DFT results

Formula, Space group, Case, Method, Result
orthorhombic barium iodide (001) surface, -, 15.9 Å film, DFT-PBEsol, ionization potential (IP) 6.58 eV
SnGeO4 (010) surface, "Cmmm, orthorhombic", 9.8 Å film, HSE06@PBE, calculated bandgap energy 2.44 eV
MnFeCo3Ni3, P4mm, -, DFT (r2SCAN), mean density of states in a window of roughly ±0.4 eV centred on E_F 0.741 states/eV per atom; degree of spin polarisation around E_F -58.41 %; largest single-site spin moment (m_max) 3.508 μB
Ge3Si3C2, "R3m, rhombohedral", "substitutional Sb impurity at the Si site (next to 3 C and 1 Si), 1 in 12", PW91, mean density of states in a window of roughly ±0.4 eV centred on E_F 0.140 states/eV per atom